{"formula": "dissociation of adsorbed C2H6 into adsorbed C2H5 and H on Ru(10-11)", "xc": "harmonic transition-state theory on r²SCAN+rVV10//rev-vdW-DF2", "remark": "the same calculation in rev-vdW-DF2 missed its lab check on barriers", "log10(k_f/s⁻¹) at 200 °C": 7.8, "log10(k_f/s⁻¹) at 300 °C": 8.5, "log10(k_f/s⁻¹) at 400 °C": 9.0, "log10 of the reverse rate coefficient in s⁻¹ per surface site at 300 °C, for unit coverages of the reacting species": 3.1, "common logarithm of the reaction probability per molecule striking the surface from the gas at 300 °C": -1.9}
{"formula": "the reaction COH* → CO* + H* on Mo(111)", "xc": "harmonic transition-state theory on RPBE//rev-vdW-DF2", "log10(k_f/s⁻¹) at 200 °C": 10.6, "log10(k_f/s⁻¹) at 300 °C": 11.1, "log10(k_f/s⁻¹) at 400 °C": 11.4, "log10 of the reverse rate coefficient in s⁻¹ per surface site at 300 °C, for unit coverages of the reacting species": 0.7}
{"formula": "dissociation of adsorbed CH3C(CH2)OH into adsorbed CH3C(CH)OH and H on Rh(211)", "xc": "harmonic transition-state theory on RPBE//rev-vdW-DF2", "log10(k_f/s⁻¹) at 200 °C": 10.8, "log10(k_f/s⁻¹) at 300 °C": 11.2, "log10(k_f/s⁻¹) at 400 °C": 11.6, "log10 of the reverse rate coefficient in s⁻¹ per surface site at 300 °C, for unit coverages of the reacting species": 8.2, "common logarithm of the reaction probability per molecule striking the surface from the gas at 300 °C": -0.7}